Si(110):H (1 H per top Si), etch step (*Si)(*SiH)SiF2 + HCl(g) → (*Si)SiClF2 + *SiH2 (HCl breaking the Si-Si chain bond; once the site has reacted with 1 HF), simulation box with 1.25 nm² in-plane area
functional: HSE06-D3(BJ)//r2SCAN+rVV10
remark: not checked against measurements
adsorption energy of the pre-reaction complex (negative if exothermic): -0.22 eV
reaction energy ΔE_r (product relative to isolated reactants): 0.00 eV
relative energy of the product at the best site found (separated reactants as zero): -0.15 eV

low-cristobalite SiO₂(101) with 4.9 single silanol groups per square nanometre, reaction O-MoCl4* + NH3 → O-MoCl3(NH2)* + HCl (co-reactant's ligand exchange; following O-H* + MoCl5 → O-MoCl4* + HCl; the grafted Mo is bonded to one O of the surface), slab model with a 1.63 nm² lateral cell
functional: rev-vdW-DF2//r2SCAN+rVV10
remark: not checked against measurements
precursor-state adsorption energy before reaction (negative = bound): -1.38 eV
E(separated products) − E(separated reactants): 0.38 eV
reaction energy at the most stable site found, from separated reactants to separated products: 0.07 eV
reaction energy to the adsorbed product state, referenced to the separated reactants, before desorption: -0.11 eV
desorption energy of the gaseous product: 0.49 eV